Simulation summary

Ag$_{2}$Ga$_{2}$TeS$_{3}$ (C2, no. 5); phonons at Γ and the response to a field (r²SCAN+rVV10); static relative permittivity supplied to AMSET: 10.0; effective PO phonon energy ħω_PO: 29 meV
Cu$_{3}$Mg$_{2}$SbO$_{6}$ (R$\bar{3}$c, no. 167); phonons at Γ and the response to a field (r²SCAN); static relative permittivity supplied to AMSET: 7.8; effective PO phonon energy ħω_PO: 74 meV
CaAl$_{2}$Sb$_{2}$O$_{7}$ (R32, no. 155); phonons at Γ and the response to a field (r²SCAN); static relative permittivity supplied to AMSET: 8.2; effective PO phonon energy ħω_PO: 51 meV
Ag3K2RbAs2 (No. 166), temperature: 600, bands: hse06, carriers: holes, doping: 19; phonons at Γ and the response to a field (r²SCAN+rVV10); static relative permittivity supplied to AMSET: 11.0; effective PO phonon energy ħω_PO: 15 meV
AgZnGaTe$_{3}$ (C222$_{1}$, no. 20), temperature: 600, bands: hse06, carriers: holes, doping: 19; phonons at Γ and the response to a field (r²SCAN+rVV10); static relative permittivity supplied to AMSET: 11.6; effective PO phonon energy ħω_PO: 24 meV
Al$_{2}$SiTe (I$\bar{4}$2d, no. 122); phonons at Γ and the response to a field (r²SCAN); static relative permittivity supplied to AMSET: 12.0; effective PO phonon energy ħω_PO: 37 meV
MgGa2SnN4 (I-42m); phonons at Γ and the response to a field (r²SCAN+rVV10); static relative permittivity supplied to AMSET: 10.0; effective PO phonon energy ħω_PO: 86 meV
Ag$_{2}$CdSiS$_{4}$ (Pc, no. 7), temperature: 600, bands: hse06, carriers: electrons, doping: 19; phonons at Γ and the response to a field (r²SCAN); static relative permittivity supplied to AMSET: 8.7; effective PO phonon energy ħω_PO: 29 meV
Ag$_{2}$CdSiTe$_{4}$ (I$\bar{4}$2m, no. 121), temperature: 900, bands: hse06, carriers: holes, doping: 19; phonons at Γ and the response to a field (r²SCAN); static relative permittivity supplied to AMSET: 11.9; effective PO phonon energy ħω_PO: 17 meV
Tl$_{2}$CdSnTe$_{4}$ (I$\bar{4}$2m, no. 121), temperature: 900, carriers: electrons, doping: 19; phonons at Γ and the response to a field (r²SCAN+rVV10); static relative permittivity supplied to AMSET: 28.3; effective PO phonon energy ħω_PO: 9 meV
ordered Mg$_{0.8}$Cd$_{0.2}$Se (Cmc2$_{1}$, no. 36), temperature: 900, bands: hse06, carriers: electrons, doping: 19; phonons at Γ and the response to a field (r²SCAN); static relative permittivity supplied to AMSET: 7.2; effective PO phonon energy ħω_PO: 35 meV
ZnIn$_{2}$SnP$_{4}$ (I$\bar{4}$2m, no. 121); phonons at Γ and the response to a field (r²SCAN); static relative permittivity supplied to AMSET: 12.8; effective PO phonon energy ħω_PO: 41 meV
Li2SrSiO4 (P3121); phonons at Γ and the response to a field (r²SCAN); static relative permittivity supplied to AMSET: 7.9; effective PO phonon energy ħω_PO: 62 meV
ordered RuSe$_{0.5}$S$_{1.5}$ (P2$_{1}$, no. 4); phonons at Γ and the response to a field (r²SCAN+rVV10); static relative permittivity supplied to AMSET: 18.5; effective PO phonon energy ħω_PO: 44 meV
Bi$_{2}$TeS$_{2}$ (R3m, no. 160); phonons at Γ and the response to a field (r²SCAN+rVV10); static relative permittivity supplied to AMSET: 62.3; effective PO phonon energy ħω_PO: 26 meV
ordered CdSe$_{0.5}$S$_{0.5}$ (Pna2$_{1}$, no. 33), temperature: 600, bands: hse06, carriers: electrons, doping: 19; phonons at Γ and the response to a field (r²SCAN); static relative permittivity supplied to AMSET: 9.4; effective PO phonon energy ħω_PO: 30 meV
Na$_{2}$SiSe$_{3}$ (Cmc2$_{1}$, no. 36); phonons at Γ and the response to a field (r²SCAN); static relative permittivity supplied to AMSET: 7.0; effective PO phonon energy ħω_PO: 29 meV
YZrO$_{3}$ (C2, no. 5); phonons at Γ and the response to a field (r²SCAN); static relative permittivity supplied to AMSET: 23.2; effective PO phonon energy ħω_PO: 59 meV
stannite Cu$_{2}$CdSiTe$_{4}$ (I$\bar{4}$2m, no. 121); phonons at Γ and the response to a field (r²SCAN+rVV10); static relative permittivity supplied to AMSET: 12.5; effective PO phonon energy ħω_PO: 20 meV
clinopyroxene MgGeO$_{3}$; phonons at Γ and the response to a field (r²SCAN); static relative permittivity supplied to AMSET: 8.0; effective PO phonon energy ħω_PO: 75 meV
LuZnPO (R$\bar{3}$m, no. 166); phonons at Γ and the response to a field (r²SCAN); static relative permittivity supplied to AMSET: 18.3; effective PO phonon energy ħω_PO: 45 meV
monoclinic ZrO$_{2}$ (P2$_{1}$/c, no. 14); phonons at Γ and the response to a field (r²SCAN); static relative permittivity supplied to AMSET: 20.1; effective PO phonon energy ħω_PO: 83 meV
chalcopyrite-type ZnSnP$_{2}$, temperature: 600, bands: hse06, carriers: electrons, doping: 19; phonons at Γ and the response to a field (r²SCAN); static relative permittivity supplied to AMSET: 12.8; effective PO phonon energy ħω_PO: 42 meV
Ag$_{2}$InAlSe$_{4}$ (I$\bar{4}$, no. 82); phonons at Γ and the response to a field (r²SCAN); static relative permittivity supplied to AMSET: 9.7; effective PO phonon energy ħω_PO: 24 meV